DFT-PBEsol predicts that a substitutional In impurity at the Cd site (site 2 of 3) in Cd5Se6Zn (R3) (1 in 10) has an a of 7.396 Å, a unit-cell parameter c of 20.76 Å, an average distance from the impurity site to the 4 nearest atoms of 2.718 Å and a change in average atomic volume of 1.284 %.

DFT-PBEsol gives Ba2O6TiZr (P4/mmm) an a of 5.747 Å, a unit-cell parameter c of 4.100 Å, a theoretical density of 6.251 g/cm3, a mean NN distance of 2.173 Å and a Ba–neighbour distance averaged over the 12 closest atoms of 2.882 Å.

DFT-PBE predicts that Hg substituting for Al in B2 NiAl (Pm-3m) (1 in 16) has an a of 2.912 Å, an average distance from the impurity site to the 8 nearest atoms of 2.634 Å and a change in average atomic volume of 1.992 %.

DFT-r2SCAN predicts that Zn substituting for In (site 2 of 2) in In2Ga2AsSb3 (R3m) (1 in 8) has an a of 4.366 Å, a unit-cell parameter c of 43.44 Å, an average distance from the impurity site to the 4 nearest atoms of 2.613 Å and a change in average atomic volume of -1.968 %.